Ta2Ni3S8 [Pbam], (100) surface, top layer S, then Ni, S, S, Ta and S, from the bulk band edges
functional: hybrid DFT (HSE06)
E_vac − E_CBM: 5.02 eV

InTa(PO4)2(SO4) [Cc], magnesium replacing indium (Mg_In)
functional: r2SCAN with HSE06 band edges
remark: further charges may be stable
number of singly occupied orbitals in the 0 charge state: 1
number of singly occupied orbitals in the -1 charge state: 0.00

Ba2Sc2(B2O5)(BO3)2 [C2/c], barium antisite on the scandium site (Ba_Sc), Wyckoff position 4a (0, 0, 0)
functional: r2SCAN with HSE06 band edges
remark: further charges may be stable
number of singly occupied orbitals in the 0 charge state: 1
number of singly occupied orbitals in the -1 charge state: 0.00

TbCuS2 [P2_1/c], (102) surface, top layer Cu, then Tb, from the bulk band edges
functional: DFT (r2SCAN)
remark: 4f levels left out
ionization potential (IP): 4.78 eV

chalcopyrite InGaP2, magnesium replacing gallium (Mg_Ga), at the allowed chemical potentials that minimize its formation energy
functional: r2SCAN with HSE06 band edges
formation energy in the +1 charge state with the Fermi level at the valence band maximum: 2.09 eV
formation energy in the 0 charge state with the Fermi level at the valence band maximum: 1.33 eV
formation energy in the -1 charge state with the Fermi level at the valence band maximum: 1.37 eV

GdRh3B2 [P6/mmm], (0001) surface, top layer GdB2, then 3 Rh and, on the other side, top layer 3 Rh, then GdB2
functional: DFT (r2SCAN)
mean specific surface energy: 2.42 J m-2
tensile surface stress averaged over both faces and all in-plane directions: 1.9 N/m

SrMo6S8 [R-3]
functional: DFT (r2SCAN)
net spin moment: 0.12 μ_B/atom

Pd(NO3)2 [P2_1/c], interstitial lithium atom (Li_i)
functional: r2SCAN+rVV10 with HSE06 band edges
remark: further charges may be stable
(0/+) charge transition level above the VBM: 1.71 eV
donor ionization energy (0/+): 1.84 eV